Simulation summary

N on O's site with added F near the interface of amorphous Al2O3 on amorphous InGaZnO4, 6.5 Å into the amorphous InGaZnO4 from interface 1
functional: DFT-HSE06
remark: one site in one model; a metastable level; the glass itself may hold the carrier; includes a wider rearrangement of the stack; this method missed its lab check
E(+2/+1) − E<sub>V</sub>, with E<sub>V</sub> of amorphous InGaZnO<sub>4</sub>: 1.98 eV
E(+1/0) − E<sub>V</sub>, with E<sub>V</sub> of amorphous InGaZnO<sub>4</sub>: 2.07 eV

an O vacancy with added N near the interface of amorphous SiO2 on amorphous InGaZnO4 (model 2), 0.5 Å into the amorphous InGaZnO4 from interface 1
functional: DFT-r2SCAN
remark: one site in one model; one charge is only metastable; the glass itself may hold the carrier; includes a wider rearrangement of the stack; the same calculation in HSE06 missed its lab check
E(+1/0) − E<sub>V</sub>, with E<sub>V</sub> of amorphous InGaZnO<sub>4</sub>: -0.49 eV